Computed values

Task: estimate the G0W0@ωB97X-D3(BJ)//ωB97X-D3(BJ) result for gaseous AsFBr (name: bromofluoroarsenic) (remark: not checked against measurements).
Answer: electron binding energy of occupied level 13, numbered downward from the highest with degenerate levels taken together 24.9 eV and electron binding energy of occupied level 14, numbered downward from the highest with degenerate levels taken together 36.6 eV

Task: estimate the G0W0@ωB97X-D3(BJ)//ωB97X-D3(BJ) result for gaseous TiCl4(NMe3) (name: tetrachloro(trimethylamine)titanium) (remark: not checked against measurements).
Answer: electron binding energy of occupied level 13, numbered downward from the highest with degenerate levels taken together 17.4 eV, electron binding energy of occupied level 14, numbered downward from the highest with degenerate levels taken together 20.8 eV, electron binding energy of occupied level 15, numbered downward from the highest with degenerate levels taken together 23.7 eV, electron binding energy of occupied level 16, numbered downward from the highest with degenerate levels taken together 24.4 eV, electron binding energy of occupied level 17, numbered downward from the highest with degenerate levels taken together 24.9 eV and electron binding energy of occupied level 18, numbered downward from the highest with degenerate levels taken together 29.7 eV

Q: What does G0W0@ωB97X-D3(BJ)//ωB97X-D3(BJ) give for gaseous ZrF2(NH2) (name: amidodifluorozirconium) (remark: not checked against measurements)?
A: The electron binding energy of occupied level 13, numbered downward from the highest with degenerate levels taken together is 38.1 eV, the electron binding energy of occupied level 14, numbered downward from the highest with degenerate levels taken together is 38.1 eV and the electron binding energy of occupied level 15, numbered downward from the highest with degenerate levels taken together is 39.2 eV.

Q: What does G0W0@ωB97X-D3(BJ)//ωB97X-D3(BJ) give for gaseous Si(NMe2)(OMe)2 (name: (dimethylamido)dimethoxosilicon) (remark: not checked against measurements)?
A: The electron binding energy of occupied level 13, numbered downward from the highest with degenerate levels taken together is 15.2 eV, the electron binding energy of occupied level 14, numbered downward from the highest with degenerate levels taken together is 15.5 eV, the electron binding energy of occupied level 15, numbered downward from the highest with degenerate levels taken together is 15.7 eV, the electron binding energy of occupied level 16, numbered downward from the highest with degenerate levels taken together is 16.3 eV, the electron binding energy of occupied level 17, numbered downward from the highest with degenerate levels taken together is 16.4 eV and the electron binding energy of occupied level 18, numbered downward from the highest with degenerate levels taken together is 17.7 eV.

Q: What does G0W0@ωB97X-D3(BJ)//ωB97X-D3(BJ) give for gaseous IrF2Cl2 (name: dichlorodifluoroiridium) (remark: not checked against measurements)?
A: The electron binding energy of occupied level 13, numbered downward from the highest with degenerate levels taken together is 15.2 eV, the electron binding energy of occupied level 14, numbered downward from the highest with degenerate levels taken together is 15.3 eV, the electron binding energy of occupied level 15, numbered downward from the highest with degenerate levels taken together is 15.8 eV, the electron binding energy of occupied level 16, numbered downward from the highest with degenerate levels taken together is 15.8 eV, the electron binding energy of occupied level 17, numbered downward from the highest with degenerate levels taken together is 16.0 eV and the electron binding energy of occupied level 18, numbered downward from the highest with degenerate levels taken together is 16.5 eV.

Q: What does G0W0@ωB97X-D3(BJ)//ωB97X-D3(BJ) give for gaseous Zr(NEt2) (name: (diethylamido)zirconium) (remark: not checked against measurements; a ground state's spin is unsure)?
A: The electron binding energy of occupied level 13, numbered downward from the highest with degenerate levels taken together is 21.1 eV, the electron binding energy of occupied level 14, numbered downward from the highest with degenerate levels taken together is 23.0 eV, the electron binding energy of occupied level 15, numbered downward from the highest with degenerate levels taken together is 24.5 eV, the electron binding energy of occupied level 16, numbered downward from the highest with degenerate levels taken together is 27.4 eV, the electron binding energy of occupied level 17, numbered downward from the highest with degenerate levels taken together is 36.1 eV and the electron binding energy of occupied level 18, numbered downward from the highest with degenerate levels taken together is 37.1 eV.

Task: estimate the G0W0@ωB97X-D3(BJ)//ωB97X-D3(BJ) result for gaseous Ta(OEt)4 (name: tetraethoxotantalum) (remark: not checked against measurements).
Answer: electron binding energy of occupied level 13, numbered downward from the highest with degenerate levels taken together 15.9 eV, electron binding energy of occupied level 14, numbered downward from the highest with degenerate levels taken together 16.2 eV, electron binding energy of occupied level 15, numbered downward from the highest with degenerate levels taken together 20.0 eV, electron binding energy of occupied level 16, numbered downward from the highest with degenerate levels taken together 20.2 eV, electron binding energy of occupied level 17, numbered downward from the highest with degenerate levels taken together 23.7 eV and electron binding energy of occupied level 18, numbered downward from the highest with degenerate levels taken together 29.9 eV

Q: What does G0W0@ωB97X-D3(BJ)//ωB97X-D3(BJ) give for gaseous IrCp(CO)(thf) (name: carbonyl(cyclopentadienyl)(tetrahydrofuran)iridium) (remark: not checked against measurements)?
A: The electron binding energy of occupied level 13, numbered downward from the highest with degenerate levels taken together is 13.9 eV, the electron binding energy of occupied level 14, numbered downward from the highest with degenerate levels taken together is 14.6 eV, the electron binding energy of occupied level 15, numbered downward from the highest with degenerate levels taken together is 15.1 eV, the electron binding energy of occupied level 16, numbered downward from the highest with degenerate levels taken together is 15.1 eV, the electron binding energy of occupied level 17, numbered downward from the highest with degenerate levels taken together is 16.2 eV and the electron binding energy of occupied level 18, numbered downward from the highest with degenerate levels taken together is 17.5 eV.

Q: What does G0W0@ωB97X-D3(BJ)//ωB97X-D3(BJ) give for gaseous Ir(iPr-amd)(CO)2 (name: dicarbonyl(N,N'-diisopropylacetamidinato)iridium) (remark: not checked against measurements)?
A: The electron binding energy of occupied level 13, numbered downward from the highest with degenerate levels taken together is 13.8 eV, the electron binding energy of occupied level 14, numbered downward from the highest with degenerate levels taken together is 14.5 eV, the electron binding energy of occupied level 15, numbered downward from the highest with degenerate levels taken together is 14.8 eV, the electron binding energy of occupied level 16, numbered downward from the highest with degenerate levels taken together is 15.1 eV, the electron binding energy of occupied level 17, numbered downward from the highest with degenerate levels taken together is 15.2 eV and the electron binding energy of occupied level 18, numbered downward from the highest with degenerate levels taken together is 15.2 eV.

Q: What does G0W0@ωB97X-D3(BJ)//ωB97X-D3(BJ) give for gaseous MoCl(CO)5 (name: pentacarbonylchloromolybdenum) (remark: not checked against measurements)?
A: The electron binding energy of occupied level 13, numbered downward from the highest with degenerate levels taken together is 16.6 eV, the electron binding energy of occupied level 14, numbered downward from the highest with degenerate levels taken together is 16.8 eV, the electron binding energy of occupied level 15, numbered downward from the highest with degenerate levels taken together is 19.4 eV, the electron binding energy of occupied level 16, numbered downward from the highest with degenerate levels taken together is 19.8 eV, the electron binding energy of occupied level 17, numbered downward from the highest with degenerate levels taken together is 23.1 eV and the electron binding energy of occupied level 18, numbered downward from the highest with degenerate levels taken together is 35.5 eV.

Task: estimate the G0W0@ωB97X-D3(BJ)//ωB97X-D3(BJ) result for gaseous BCl3(SMe2) (name: trichloro(dimethyl sulfide)boron) (remark: not checked against measurements).
Answer: electron binding energy of occupied level 13, numbered downward from the highest with degenerate levels taken together 21.3 eV, electron binding energy of occupied level 14, numbered downward from the highest with degenerate levels taken together 24.1 eV, electron binding energy of occupied level 15, numbered downward from the highest with degenerate levels taken together 24.4 eV, electron binding energy of occupied level 16, numbered downward from the highest with degenerate levels taken together 25.5 eV and electron binding energy of occupied level 17, numbered downward from the highest with degenerate levels taken together 26.9 eV

Q: What does G0W0@ωB97X-D3(BJ)//ωB97X-D3(BJ) give for gaseous Co(NO) (name: nitrosylcobalt) (remark: not checked against measurements; a ground state's spin is unsure; spin-contaminated; lacks the spin-orbit correction)?
A: The electron binding energy of occupied level 13, numbered downward from the highest with degenerate levels taken together is 15.8 eV, the electron binding energy of occupied level 14, numbered downward from the highest with degenerate levels taken together is 15.8 eV, the electron binding energy of occupied level 15, numbered downward from the highest with degenerate levels taken together is 16.4 eV, the electron binding energy of occupied level 16, numbered downward from the highest with degenerate levels taken together is 20.0 eV, the electron binding energy of occupied level 17, numbered downward from the highest with degenerate levels taken together is 21.9 eV and the electron binding energy of occupied level 18, numbered downward from the highest with degenerate levels taken together is 33.5 eV.

Task: estimate the G0W0@ωB97X-D3(BJ)//ωB97X-D3(BJ) result for gaseous GeCl3(dmp) (name: trichloro(3-dimethylaminopropyl)germane).
Answer: electron binding energy of occupied level 13, numbered downward from the highest with degenerate levels taken together 15.9 eV, electron binding energy of occupied level 14, numbered downward from the highest with degenerate levels taken together 16.8 eV, electron binding energy of occupied level 15, numbered downward from the highest with degenerate levels taken together 16.9 eV, electron binding energy of occupied level 16, numbered downward from the highest with degenerate levels taken together 17.4 eV and electron binding energy of occupied level 17, numbered downward from the highest with degenerate levels taken together 19.5 eV

Q: What does G0W0@ωB97X-D3(BJ)//ωB97X-D3(BJ) give for gaseous InMe(OiPr) (name: isopropoxo(methyl)indium) (remark: not checked against measurements)?
A: The electron binding energy of occupied level 13, numbered downward from the highest with degenerate levels taken together is 15.7 eV, the electron binding energy of occupied level 14, numbered downward from the highest with degenerate levels taken together is 18.7 eV, the electron binding energy of occupied level 15, numbered downward from the highest with degenerate levels taken together is 21.7 eV, the electron binding energy of occupied level 16, numbered downward from the highest with degenerate levels taken together is 22.2 eV, the electron binding energy of occupied level 17, numbered downward from the highest with degenerate levels taken together is 23.6 eV and the electron binding energy of occupied level 18, numbered downward from the highest with degenerate levels taken together is 24.2 eV.

Q: What does G0W0@ωB97X-D3(BJ)//ωB97X-D3(BJ) give for gaseous WCl2Br3 (name: tribromodichlorotungsten) (remark: not checked against measurements)?
A: The electron binding energy of occupied level 13, numbered downward from the highest with degenerate levels taken together is 13.9 eV, the electron binding energy of occupied level 14, numbered downward from the highest with degenerate levels taken together is 13.9 eV, the electron binding energy of occupied level 15, numbered downward from the highest with degenerate levels taken together is 14.2 eV, the electron binding energy of occupied level 16, numbered downward from the highest with degenerate levels taken together is 15.0 eV, the electron binding energy of occupied level 17, numbered downward from the highest with degenerate levels taken together is 23.8 eV and the electron binding energy of occupied level 18, numbered downward from the highest with degenerate levels taken together is 24.5 eV.

Q: What does G0W0@ωB97X-D3(BJ)//ωB97X-D3(BJ) give for gaseous Re(OH)2 (name: dihydroxorhenium) (remark: not checked against measurements; a ground state's spin is unsure)?
A: The electron binding energy of occupied level 13, numbered downward from the highest with degenerate levels taken together is 31.2 eV.

Q: What does G0W0@ωB97X-D3(BJ)//ωB97X-D3(BJ) give for gaseous 1,4-C6H4(NH2)2 (name: 1,4-diaminobenzene)?
A: The electron binding energy of occupied level 13, numbered downward from the highest with degenerate levels taken together is 17.4 eV, the electron binding energy of occupied level 14, numbered downward from the highest with degenerate levels taken together is 19.2 eV and the electron binding energy of occupied level 15, numbered downward from the highest with degenerate levels taken together is 20.0 eV.

Q: What does G0W0@ωB97X-D3(BJ)//ωB97X-D3(BJ) give for gaseous CrO2Et2 (name: diethyldioxochromium) (remark: not checked against measurements)?
A: The electron binding energy of occupied level 13, numbered downward from the highest with degenerate levels taken together is 14.8 eV, the electron binding energy of occupied level 14, numbered downward from the highest with degenerate levels taken together is 14.8 eV, the electron binding energy of occupied level 15, numbered downward from the highest with degenerate levels taken together is 15.9 eV, the electron binding energy of occupied level 16, numbered downward from the highest with degenerate levels taken together is 20.5 eV, the electron binding energy of occupied level 17, numbered downward from the highest with degenerate levels taken together is 24.3 eV and the electron binding energy of occupied level 18, numbered downward from the highest with degenerate levels taken together is 28.0 eV.

Task: estimate the G0W0@ωB97X-D3(BJ)//ωB97X-D3(BJ) result for gaseous SiF2Cl (name: chlorodifluorosilyl radical) (remark: not checked against measurements).
Answer: electron binding energy of occupied level 13, numbered downward from the highest with degenerate levels taken together 37.9 eV and electron binding energy of occupied level 14, numbered downward from the highest with degenerate levels taken together 38.4 eV

Q: What does G0W0@ωB97X-D3(BJ)//ωB97X-D3(BJ) give for gaseous SiMe2Cl (name: chlorodimethylsilicon) (remark: not checked against measurements)?
A: The electron binding energy of occupied level 13, numbered downward from the highest with degenerate levels taken together is 25.0 eV.

Q: What does G0W0@ωB97X-D3(BJ)//ωB97X-D3(BJ) give for gaseous Ti(NMe2)(OH)2 (name: (dimethylamido)dihydroxotitanium) (remark: not checked against measurements)?
A: The electron binding energy of occupied level 13, numbered downward from the highest with degenerate levels taken together is 19.7 eV, the electron binding energy of occupied level 14, numbered downward from the highest with degenerate levels taken together is 22.7 eV, the electron binding energy of occupied level 15, numbered downward from the highest with degenerate levels taken together is 27.0 eV and the electron binding energy of occupied level 16, numbered downward from the highest with degenerate levels taken together is 29.7 eV.

Q: What does G0W0@ωB97X-D3(BJ)//ωB97X-D3(BJ) give for gaseous Htriaz (name: 1,3-diisopropyltriazene)?
A: The electron binding energy of occupied level 13, numbered downward from the highest with degenerate levels taken together is 17.1 eV and the electron binding energy of occupied level 14, numbered downward from the highest with degenerate levels taken together is 18.4 eV.

Task: estimate the G0W0@ωB97X-D3(BJ)//ωB97X-D3(BJ) result for gaseous iPrCp (name: isopropylcyclopentadienyl radical) (remark: not checked against measurements).
Answer: electron binding energy of occupied level 13, numbered downward from the highest with degenerate levels taken together 14.7 eV, electron binding energy of occupied level 14, numbered downward from the highest with degenerate levels taken together 15.6 eV, electron binding energy of occupied level 15, numbered downward from the highest with degenerate levels taken together 16.8 eV, electron binding energy of occupied level 16, numbered downward from the highest with degenerate levels taken together 17.4 eV, electron binding energy of occupied level 17, numbered downward from the highest with degenerate levels taken together 17.9 eV and electron binding energy of occupied level 18, numbered downward from the highest with degenerate levels taken together 19.6 eV